1. Y₃CO (space group Fddd, #70), spin-orbit: if heavy: r²SCAN logarithmic mean energy of the phonons that couple 24.5 meV, product of λ and the phonons' mean square energy in r2SCAN, with any correction for spin-orbit coupling 337 meV²
2. LaB₂C₂ (space group P4/mbm, #127), spin-orbit: if heavy: r²SCAN logarithmic mean energy of the phonons that couple 36.8 meV, London penetration depth without defects in r2SCAN, with any correction for spin-orbit coupling 49 nm, coherence length without defects in r2SCAN, with any correction for spin-orbit coupling 5441 nm, product of λ and the phonons' mean square energy in r2SCAN, with any correction for spin-orbit coupling 1037 meV²
3. V₄CP₃ (space group P6₃/mmc, #194), spin-orbit: if heavy: r²SCAN logarithmic mean energy of the phonons that couple 34.6 meV, product of λ and the phonons' mean square energy in r2SCAN, with any correction for spin-orbit coupling 425 meV²
4. VRh3 (space group Pm-3m), spin-orbit: if heavy: r²SCAN logarithmic mean energy of the phonons that couple 21.0 meV, product of λ and the phonons' mean square energy in r2SCAN, with any correction for spin-orbit coupling 145 meV²